Simulation summary

PBEsol run on zinc blende GaN with Sr on 8.33% of the cation sites and Si on 8.33% of the cation sites, stress-free, one quasi-random Ga40Sr4Si4N48 cell (remark: not checked against measurements) finished: lattice parameter a = 4.550 angstrom
transition-state theory with Eckart tunneling on PW6B95-D3(BJ)//ωB97X-D3(BJ) run on gas-phase oxidative addition of CH₄ to RhCl₃ to form RhH(CH₃)Cl₃ (remark: the same calculation in ωB97M-V missed its lab check on rates; a ground state's spin is unsure; a lower saddle may exist; needs a change of spin, so may be far slower; may be far slower at low pressure; a path in another spin may be far faster) finished: log10 of the high-pressure-limit rate constant (cm³ molecule⁻¹ s⁻¹) for the triplet pathway at 100 °C = -28.1, log10 of the high-pressure-limit rate constant (cm³ molecule⁻¹ s⁻¹) for the triplet pathway at 200 °C = -24.7, log10 of the high-pressure-limit rate constant (cm³ molecule⁻¹ s⁻¹) for the triplet pathway at 300 °C = -22.4, log10 of the high-pressure-limit rate constant (cm³ molecule⁻¹ s⁻¹) for the triplet pathway at 400 °C = -20.8